Simulation summary

When tetragonal diplatinum silicide is calculated with r²SCAN + Boltzmann transport with electron-phonon scattering (remark: this method missed its lab check on Hall coefficients for a constant mean free path; so anisotropic that a polycrystal's value can lie far from the mean), the ordinary low-field Hall coefficient R_H for B ∥ a at 295 K (negative for electrons) is -0.994 ×10⁻¹⁰ m³/C, the R_H (ordinary, B → 0, B ∥ c, T = 295 K, negative if electron-like) is 0.687 ×10⁻¹⁰ m³/C, the directional mean of the ordinary Hall coefficient for ω_cτ ≪ 1 at 295 K (R_H < 0 for electrons) is -0.434 ×10⁻¹⁰ m³/C and the Hall mobility μ_H limited by electron-phonon scattering (T = 295 K, from orientationally averaged quantities) is 11 cm2/V·s.
When LiIrSn4 (I4/mcm) (r2SCAN structure) is calculated with HSE06 + Boltzmann transport with a constant relaxation time (remark: the same calculation in r2SCAN missed its lab check on Hall coefficients for a constant mean free path; the mean Hall coefficient's sign depends on the scattering that is assumed; so anisotropic that a polycrystal's value can lie far from the mean), the ordinary low-field Hall coefficient R_H for B ∥ a at 295 K (negative for electrons) is 10.9 ×10⁻¹⁰ m³/C, the R_H (ordinary, B → 0, B ∥ c, T = 295 K, negative if electron-like) is 6.19 ×10⁻¹⁰ m³/C and the directional mean of the ordinary Hall coefficient for ω_cτ ≪ 1 at 295 K (R_H < 0 for electrons) is 9.36 ×10⁻¹⁰ m³/C.
When L12 Al3Lu (after r2SCAN structural relaxation) is calculated with PBEsol + Boltzmann transport with a constant relaxation time (remark: the same calculation in r2SCAN missed its lab check on Hall coefficients for a constant mean free path), the 295 K ordinary Hall coeff. (low field, − for electrons, + for holes) is -2.67 ×10⁻¹⁰ m³/C.
We ran HSE06 + Boltzmann transport with a constant relaxation time on YTe2 (P4/nmm) (after r2SCAN structural relaxation) (remark: the same calculation in r2SCAN missed its lab check on Hall coefficients for a constant mean free path; without dispersion, so weakly bound layers or chains may lie too far apart; may not be converged; so anisotropic that a polycrystal's value can lie far from the mean; numerically unsure, as it hardly conducts in one direction) and found that its ordinary low-field Hall coefficient R_H for B ∥ a at 295 K (negative for electrons) is -17.1 ×10⁻¹⁰ m³/C, its R_H (ordinary, B → 0, B ∥ c, T = 295 K, negative if electron-like) is 0.831 ×10⁻¹⁰ m³/C and its directional mean of the ordinary Hall coefficient for ω_cτ ≪ 1 at 295 K (R_H < 0 for electrons) is -11.2 ×10⁻¹⁰ m³/C.
When LuOsB2 (Pnma) (r2SCAN structure, axes b < a < c) is calculated with PBEsol + Boltzmann transport with a constant mean free path (remark: the same calculation in r2SCAN missed its lab check; a component's sign depends on the scattering that is assumed), the ordinary low-field Hall coefficient R_H for B ∥ a at 295 K (negative for electrons) is -8.65 ×10⁻¹⁰ m³/C, the ordinary low-field Hall coefficient R_H for B ∥ b at 295 K (negative for electrons) is 3.01 ×10⁻¹⁰ m³/C, the R_H (ordinary, B → 0, B ∥ c, T = 295 K, negative if electron-like) is -0.484 ×10⁻¹⁰ m³/C and the directional mean of the ordinary Hall coefficient for ω_cτ ≪ 1 at 295 K (R_H < 0 for electrons) is -2.04 ×10⁻¹⁰ m³/C.
We ran LAK + Boltzmann transport with a constant mean free path on YRh2Si2 (I4/mmm) (r2SCAN structure) (remark: the same calculation in r2SCAN missed its lab check) and found that its ordinary low-field Hall coefficient R_H for B ∥ a at 295 K (negative for electrons) is 4.50 ×10⁻¹⁰ m³/C, its R_H (ordinary, B → 0, B ∥ c, T = 295 K, negative if electron-like) is 3.63 ×10⁻¹⁰ m³/C and its directional mean of the ordinary Hall coefficient for ω_cτ ≪ 1 at 295 K (R_H < 0 for electrons) is 4.21 ×10⁻¹⁰ m³/C.
We ran HSE06 + Boltzmann transport with a constant relaxation time on Lu5In3 (P63/mcm) (after r2SCAN structural relaxation) (remark: the same calculation in r2SCAN missed its lab check on Hall coefficients for a constant mean free path; a lower, magnetic state may exist; a component's sign depends on the scattering that is assumed) and found that its ordinary low-field Hall coefficient R_H for B ∥ a at 295 K (negative for electrons) is -2.75 ×10⁻¹⁰ m³/C, its R_H (ordinary, B → 0, B ∥ c, T = 295 K, negative if electron-like) is 0.625 ×10⁻¹⁰ m³/C and its directional mean of the ordinary Hall coefficient for ω_cτ ≪ 1 at 295 K (R_H < 0 for electrons) is -1.63 ×10⁻¹⁰ m³/C.
When B2 TiRh (after r2SCAN structural relaxation) is calculated with LAK + Boltzmann transport with a constant mean free path (remark: the same calculation in r2SCAN missed its lab check; the lattice has imaginary phonons at 295 K in one or more functionals), the 295 K ordinary Hall coeff. (low field, − for electrons, + for holes) is -0.916 ×10⁻¹⁰ m³/C.
We ran r²SCAN + Boltzmann transport with a constant mean free path on Ni2Zn3Si (Fd-3m) (after r2SCAN structural relaxation) (remark: this method missed its lab check) and found that its 295 K ordinary Hall coeff. (low field, − for electrons, + for holes) is 2.19 ×10⁻¹⁰ m³/C.
When ScNiGe (Pnma) (r2SCAN structure, axes b < a < c) is calculated with r²SCAN + Boltzmann transport with a constant relaxation time (remark: this method missed its lab check on Hall coefficients for a constant mean free path; so anisotropic that a polycrystal's value can lie far from the mean), the ordinary low-field Hall coefficient R_H for B ∥ a at 295 K (negative for electrons) is 6.11 ×10⁻¹⁰ m³/C, the ordinary low-field Hall coefficient R_H for B ∥ b at 295 K (negative for electrons) is 1.57 ×10⁻¹⁰ m³/C, the R_H (ordinary, B → 0, B ∥ c, T = 295 K, negative if electron-like) is 2.20 ×10⁻¹⁰ m³/C and the directional mean of the ordinary Hall coefficient for ω_cτ ≪ 1 at 295 K (R_H < 0 for electrons) is 3.29 ×10⁻¹⁰ m³/C.
We ran r²SCAN + SOC + Boltzmann transport with a constant mean free path on Lu4NiGa12 (Im-3m) (r2SCAN structure) (remark: the same calculation in r2SCAN missed its lab check; the mean Hall coefficient's sign depends on the scattering that is assumed) and found that its 295 K ordinary Hall coeff. (low field, − for electrons, + for holes) is 0.954 ×10⁻¹⁰ m³/C.
We ran r²SCAN + SOC + Boltzmann transport with a constant mean free path on KPb2 (P63/mmc) (r2SCAN structure) (remark: the same calculation in r2SCAN missed its lab check) and found that its ordinary low-field Hall coefficient R_H for B ∥ a at 295 K (negative for electrons) is -1.16 ×10⁻¹⁰ m³/C, its R_H (ordinary, B → 0, B ∥ c, T = 295 K, negative if electron-like) is -1.26 ×10⁻¹⁰ m³/C and its directional mean of the ordinary Hall coefficient for ω_cτ ≪ 1 at 295 K (R_H < 0 for electrons) is -1.20 ×10⁻¹⁰ m³/C.
We ran r²SCAN + SOC + Boltzmann transport with a constant mean free path on orthorhombic dimolybdenum carbide (r²SCAN meta-GGA geometry, axes labelled b, c, a from longest to shortest) (remark: the same calculation in r2SCAN missed its lab check) and found that its ordinary low-field Hall coefficient R_H for B ∥ a at 295 K (negative for electrons) is -3.35 ×10⁻¹⁰ m³/C, its ordinary low-field Hall coefficient R_H for B ∥ b at 295 K (negative for electrons) is 1.10 ×10⁻¹⁰ m³/C, its R_H (ordinary, B → 0, B ∥ c, T = 295 K, negative if electron-like) is -1.76 ×10⁻¹⁰ m³/C and its directional mean of the ordinary Hall coefficient for ω_cτ ≪ 1 at 295 K (R_H < 0 for electrons) is -1.33 ×10⁻¹⁰ m³/C.
We ran r²SCAN + Boltzmann transport with a constant mean free path on Ag5Pb2O6 (P-31m) (after r2SCAN structural relaxation) (remark: this method missed its lab check) and found that its ordinary low-field Hall coefficient R_H for B ∥ a at 295 K (negative for electrons) is -7.11 ×10⁻¹⁰ m³/C, its R_H (ordinary, B → 0, B ∥ c, T = 295 K, negative if electron-like) is -12.7 ×10⁻¹⁰ m³/C and its directional mean of the ordinary Hall coefficient for ω_cτ ≪ 1 at 295 K (R_H < 0 for electrons) is -8.99 ×10⁻¹⁰ m³/C.
We ran PBEsol + Boltzmann transport with a constant relaxation time on Pd5SnSi (P4/mmm) (after r2SCAN structural relaxation) (remark: the same calculation in r2SCAN missed its lab check on Hall coefficients for a constant mean free path) and found that its ordinary low-field Hall coefficient R_H for B ∥ a at 295 K (negative for electrons) is 7.05 ×10⁻¹⁰ m³/C, its R_H (ordinary, B → 0, B ∥ c, T = 295 K, negative if electron-like) is 2.15 ×10⁻¹⁰ m³/C and its directional mean of the ordinary Hall coefficient for ω_cτ ≪ 1 at 295 K (R_H < 0 for electrons) is 5.42 ×10⁻¹⁰ m³/C.
We ran r²SCAN + SOC + Boltzmann transport with a constant mean free path on Lu6Ni2Ga (Immm) (r²SCAN geometry, a < b < c setting) (remark: the same calculation in r2SCAN missed its lab check; a component's sign depends on the scattering that is assumed) and found that its ordinary low-field Hall coefficient R_H for B ∥ a at 295 K (negative for electrons) is -4.59 ×10⁻¹⁰ m³/C, its ordinary low-field Hall coefficient R_H for B ∥ b at 295 K (negative for electrons) is 16.9 ×10⁻¹⁰ m³/C, its R_H (ordinary, B → 0, B ∥ c, T = 295 K, negative if electron-like) is -1.25 ×10⁻¹⁰ m³/C and its directional mean of the ordinary Hall coefficient for ω_cτ ≪ 1 at 295 K (R_H < 0 for electrons) is 3.69 ×10⁻¹⁰ m³/C.
When Y2CuGe6 (Amm2) (crystal structure from r2SCAN, cell edges b, a, c in order of increasing length) is calculated with LAK + Boltzmann transport with a constant mean free path (remark: the same calculation in r2SCAN missed its lab check), the ordinary low-field Hall coefficient R_H for B ∥ a at 295 K (negative for electrons) is 4.06 ×10⁻¹⁰ m³/C, the ordinary low-field Hall coefficient R_H for B ∥ b at 295 K (negative for electrons) is 10.7 ×10⁻¹⁰ m³/C, the R_H (ordinary, B → 0, B ∥ c, T = 295 K, negative if electron-like) is 8.32 ×10⁻¹⁰ m³/C and the directional mean of the ordinary Hall coefficient for ω_cτ ≪ 1 at 295 K (R_H < 0 for electrons) is 7.70 ×10⁻¹⁰ m³/C.
We ran r²SCAN + Boltzmann transport with a constant mean free path on beta-TiCu3 (r²SCAN meta-GGA geometry, axes labelled b, c, a from longest to shortest) (remark: this method missed its lab check; the mean Hall coefficient's sign depends on the scattering that is assumed; so anisotropic that a polycrystal's value can lie far from the mean) and found that its ordinary low-field Hall coefficient R_H for B ∥ a at 295 K (negative for electrons) is -0.113 ×10⁻¹⁰ m³/C, its ordinary low-field Hall coefficient R_H for B ∥ b at 295 K (negative for electrons) is 0.908 ×10⁻¹⁰ m³/C, its R_H (ordinary, B → 0, B ∥ c, T = 295 K, negative if electron-like) is 1.31 ×10⁻¹⁰ m³/C and its directional mean of the ordinary Hall coefficient for ω_cτ ≪ 1 at 295 K (R_H < 0 for electrons) is 0.703 ×10⁻¹⁰ m³/C.
We ran r²SCAN + SOC + Boltzmann transport with a constant relaxation time on RbAu5 (P6/mmm) (r2SCAN structure) (remark: the same calculation in r2SCAN missed its lab check on Hall coefficients for a constant mean free path; a component's sign depends on the scattering that is assumed) and found that its ordinary low-field Hall coefficient R_H for B ∥ a at 295 K (negative for electrons) is 1.52 ×10⁻¹⁰ m³/C, its R_H (ordinary, B → 0, B ∥ c, T = 295 K, negative if electron-like) is -1.84 ×10⁻¹⁰ m³/C and its directional mean of the ordinary Hall coefficient for ω_cτ ≪ 1 at 295 K (R_H < 0 for electrons) is 0.399 ×10⁻¹⁰ m³/C.
When hafnium tritelluride (P21/m) (crystal structure from r2SCAN, cell edges b, a, c in order of increasing length) is calculated with LAK + Boltzmann transport with a constant mean free path (remark: the same calculation in r2SCAN missed its lab check; without dispersion, so weakly bound layers or chains may lie too far apart; so anisotropic that a polycrystal's value can lie far from the mean; numerically unsure, as it hardly conducts in one direction), the directional mean of the ordinary Hall coefficient for ω_cτ ≪ 1 at 295 K (R_H < 0 for electrons) is -18.3 ×10⁻¹⁰ m³/C.
When arsenopyrite-type cobalt diantimonide (crystal structure from r2SCAN, cell edges b, a, c in order of increasing length) is calculated with r²SCAN + SOC + Boltzmann transport with a constant mean free path (remark: the same calculation in r2SCAN missed its lab check; its Fermi surface is small, so slight doping could change this greatly; a component's sign depends on the scattering that is assumed), the directional mean of the ordinary Hall coefficient for ω_cτ ≪ 1 at 295 K (R_H < 0 for electrons) is 64.7 ×10⁻¹⁰ m³/C.
We ran HSE06 + Boltzmann transport with a constant mean free path on Ca5Pd6Ge6 (Im-3m) (r2SCAN structure) (remark: the same calculation in r2SCAN missed its lab check; the mean Hall coefficient's sign depends on the scattering that is assumed) and found that its 295 K ordinary Hall coeff. (low field, − for electrons, + for holes) is 4.07 ×10⁻¹⁰ m³/C.
We ran HSE06 + Boltzmann transport with a constant mean free path on V2Al5Ge5 (Cmcm) (r²SCAN meta-GGA geometry, axes labelled b, c, a from longest to shortest) (remark: the same calculation in r2SCAN missed its lab check; the mean Hall coefficient's sign depends on the scattering that is assumed) and found that its ordinary low-field Hall coefficient R_H for B ∥ a at 295 K (negative for electrons) is 0.830 ×10⁻¹⁰ m³/C, its ordinary low-field Hall coefficient R_H for B ∥ b at 295 K (negative for electrons) is -4.12 ×10⁻¹⁰ m³/C, its R_H (ordinary, B → 0, B ∥ c, T = 295 K, negative if electron-like) is -4.30 ×10⁻¹⁰ m³/C and its directional mean of the ordinary Hall coefficient for ω_cτ ≪ 1 at 295 K (R_H < 0 for electrons) is -2.53 ×10⁻¹⁰ m³/C.
We ran HSE06 + Boltzmann transport with a constant mean free path on Ru3Sn7 (Im-3m) (after r2SCAN structural relaxation) (remark: the same calculation in r2SCAN missed its lab check) and found that its 295 K ordinary Hall coeff. (low field, − for electrons, + for holes) is 9.44 ×10⁻¹⁰ m³/C.
We ran HSE06 + Boltzmann transport with a constant mean free path on YPt2B (P6222) (after r2SCAN structural relaxation) (remark: the same calculation in r2SCAN missed its lab check; the mean Hall coefficient's sign depends on the scattering that is assumed) and found that its ordinary low-field Hall coefficient R_H for B ∥ a at 295 K (negative for electrons) is 20.5 ×10⁻¹⁰ m³/C, its R_H (ordinary, B → 0, B ∥ c, T = 295 K, negative if electron-like) is 10.9 ×10⁻¹⁰ m³/C and its directional mean of the ordinary Hall coefficient for ω_cτ ≪ 1 at 295 K (R_H < 0 for electrons) is 17.3 ×10⁻¹⁰ m³/C.
When delta-yttrium dihydride (after r2SCAN structural relaxation) is calculated with PBEsol + Boltzmann transport with a constant mean free path (remark: the same calculation in r2SCAN missed its lab check), the 295 K ordinary Hall coeff. (low field, − for electrons, + for holes) is 0.128 ×10⁻¹⁰ m³/C.
When Pd3B (Pnma) (after r2SCAN structural relaxation, unit cell with c < a < b) is calculated with LAK + Boltzmann transport with a constant mean free path (remark: the same calculation in r2SCAN missed its lab check), the ordinary low-field Hall coefficient R_H for B ∥ a at 295 K (negative for electrons) is 0.245 ×10⁻¹⁰ m³/C, the ordinary low-field Hall coefficient R_H for B ∥ b at 295 K (negative for electrons) is 0.731 ×10⁻¹⁰ m³/C, the R_H (ordinary, B → 0, B ∥ c, T = 295 K, negative if electron-like) is -4.85 ×10⁻¹⁰ m³/C and the directional mean of the ordinary Hall coefficient for ω_cτ ≪ 1 at 295 K (R_H < 0 for electrons) is -1.29 ×10⁻¹⁰ m³/C.
We ran r²SCAN + SOC + Boltzmann transport with a constant mean free path on AlB2-type niobium diboride (P6/mmm) (after r2SCAN structural relaxation) (remark: the same calculation in r2SCAN missed its lab check) and found that its ordinary low-field Hall coefficient R_H for B ∥ a at 295 K (negative for electrons) is -1.44 ×10⁻¹⁰ m³/C, its R_H (ordinary, B → 0, B ∥ c, T = 295 K, negative if electron-like) is -0.777 ×10⁻¹⁰ m³/C and its directional mean of the ordinary Hall coefficient for ω_cτ ≪ 1 at 295 K (R_H < 0 for electrons) is -1.22 ×10⁻¹⁰ m³/C.
We ran LAK + Boltzmann transport with a constant relaxation time on C15 CaPt2 (Fd-3m) (r2SCAN structure) (remark: the same calculation in r2SCAN missed its lab check on Hall coefficients for a constant mean free path; the mean Hall coefficient's sign depends on the scattering that is assumed) and found that its 295 K ordinary Hall coeff. (low field, − for electrons, + for holes) is 1.76 ×10⁻¹⁰ m³/C.
When YPd5Al2 (I4/mmm) (after r2SCAN structural relaxation) is calculated with HSE06 + Boltzmann transport with a constant mean free path (remark: the same calculation in r2SCAN missed its lab check; the mean Hall coefficient's sign depends on the scattering that is assumed; so anisotropic that a polycrystal's value can lie far from the mean), the ordinary low-field Hall coefficient R_H for B ∥ a at 295 K (negative for electrons) is -0.181 ×10⁻¹⁰ m³/C, the R_H (ordinary, B → 0, B ∥ c, T = 295 K, negative if electron-like) is 2.22 ×10⁻¹⁰ m³/C and the directional mean of the ordinary Hall coefficient for ω_cτ ≪ 1 at 295 K (R_H < 0 for electrons) is 0.620 ×10⁻¹⁰ m³/C.
When lanthanum nickel borocarbide (I4/mmm) (after r2SCAN structural relaxation) is calculated with HSE06 + Boltzmann transport with a constant relaxation time (remark: the same calculation in r2SCAN missed its lab check on Hall coefficients for a constant mean free path; a component's sign depends on the scattering that is assumed), the ordinary low-field Hall coefficient R_H for B ∥ a at 295 K (negative for electrons) is -0.667 ×10⁻¹⁰ m³/C, the R_H (ordinary, B → 0, B ∥ c, T = 295 K, negative if electron-like) is -0.320 ×10⁻¹⁰ m³/C and the directional mean of the ordinary Hall coefficient for ω_cτ ≪ 1 at 295 K (R_H < 0 for electrons) is -0.552 ×10⁻¹⁰ m³/C.
We ran HSE06 + Boltzmann transport with a constant mean free path on L10 PtCd (after r2SCAN structural relaxation) (remark: the same calculation in r2SCAN missed its lab check; the mean Hall coefficient's sign depends on the scattering that is assumed) and found that its ordinary low-field Hall coefficient R_H for B ∥ a at 295 K (negative for electrons) is -0.649 ×10⁻¹⁰ m³/C, its R_H (ordinary, B → 0, B ∥ c, T = 295 K, negative if electron-like) is 3.12 ×10⁻¹⁰ m³/C and its directional mean of the ordinary Hall coefficient for ω_cτ ≪ 1 at 295 K (R_H < 0 for electrons) is 0.609 ×10⁻¹⁰ m³/C.